According to HSE06 on r2SCAN+rVV10 geometries, Al₀.₆₇Sc₀.₃₃N, layered hexagonal, buckling suppressed by constraint, B dopant on 4.17% of cation sites (zero pressure, one Al₃₀Sc₁₆B₂N₄₈ SQS) (remark: this method missed its lab check) has a theoretical bandgap (counting any defect levels) of 2.84 eV.